{"formula": "underdense amorphous InGaZnO₄ of density 4.75 g/cm³", "case": "O atom (bonded to 2 In and 1 Zn at 1.89 to 2.11 Å), sample 8, generated by quenching, no defect introduced", "xc": "r²SCAN with semicore states", "remark": "such values missed their lab check; a learned potential made the glass", "¹⁷O quadrupolar coupling constant C_Q [MHz]": 4.44}